With GGA-PBEsol, we obtain for Co2RuSi2 in R3m (remark: doubtful: the average over energy may be far from the value at the Fermi level itself, and can even change the other way) an average DOS within approximately ±0.2 eV of the Fermi level of 0.722 states/eV per atom.
With WC, we obtain for MgLa2Co2 in Cmmm an average DOS within approximately ±0.2 eV of the Fermi level of 1.192 states/eV per atom, a spin polarization near the Fermi level of -30.04 % and a maximum site-projected spin moment of 0.774 μ_B.
Calculations on La3S4 in R-3m with rVV10 yield an average DOS within approximately ±0.2 eV of the Fermi level of 0.350 states/eV per atom, a VRH shear modulus G of 12.95 GPa, a Hill Young's modulus EH of 34.90 GPa, a C11 of 88.11 GPa, a C12 of 31.91 GPa and a C13 of 22.59 GPa.
With HSE, we obtain for Ni3Tl2SeS in R3m an average DOS within approximately ±0.2 eV of the Fermi level of 0.198 states/eV per atom.
With r²SCAN, we obtain for Au6Si in P4/mmm (remark: doubtful) an average DOS within approximately ±0.2 eV of the Fermi level of 0.305 states/eV per atom.
With SCAN, we obtain for VMn in Imma an average DOS within approximately ±0.2 eV of the Fermi level of 0.617 states/eV per atom and an average band velocity magnitude at EF of 4.606 10⁵ m/s.
Calculations on CrFe2Te4 in C2/m with GGA-PBEsol yield an average DOS within approximately ±0.2 eV of the Fermi level of 0.568 states/eV per atom, a spin polarization near the Fermi level of 37.87 % and a maximum site-projected spin moment of 2.206 μ_B.
Calculations on Ta2Re4Mo in C2/m with GGA-PBEsol yield an average DOS within approximately ±0.2 eV of the Fermi level of 0.719 states/eV per atom, a VRH shear modulus G of 147.0 GPa, a Hill Young's modulus EH of 382.2 GPa, a Poisson's ratio (Hill) of 0.300, a speed of sound (longitudinal, polycrystalline) of 5.280 km/s and a transverse acoustic velocity vT in polycrystalline form of 2.823 km/s.
With r2SCAN-L, we obtain for In2CoNiSn2 in R3m an average DOS within approximately ±0.2 eV of the Fermi level of 0.575 states/eV per atom.
Calculations on YFe2GeP in I4mm (uniaxial strain ∥ [110]: +1.2%) with LDA yield an average DOS within approximately ±0.2 eV of the Fermi level of 0.551 states/eV per atom.
Calculations on PtCo8 in I4/mmm with HSE yield an average DOS within approximately ±0.2 eV of the Fermi level of 0.412 states/eV per atom, a spin polarization near the Fermi level of -53.34 % and a maximum site-projected spin moment of 2.068 μ_B.
Calculations on Ta3B4 in Immm (+1.2% (001) biaxial strain) with SCAN+rVV10 yield an average DOS within approximately ±0.2 eV of the Fermi level of 0.262 states/eV per atom, an energy difference ΔE with respect to the unstrained lattice of 5.829 meV per atom and an average in-plane normal stress (+ tensile, − compressive) of 7.451 GPa.
Calculations on ordered Ca2IrCoAl0.5Ga0.5 in C2 with HSE yield an average DOS within approximately ±0.2 eV of the Fermi level of 0.336 states/eV per atom, a spin polarization near the Fermi level of 13.57 % and a maximum site-projected spin moment of 1.867 μ_B.
With AM05, we obtain for CdAl2C in P63/mmc an average DOS within approximately ±0.2 eV of the Fermi level of 0.308 states/eV per atom.
Calculations on Ti5In in Cmmm with LDA yield an average DOS within approximately ±0.2 eV of the Fermi level of 1.416 states/eV per atom.
Calculations on ScTaPt4Ga2 in P-6m2 with r²SCAN yield an average DOS within approximately ±0.2 eV of the Fermi level of 0.419 states/eV per atom.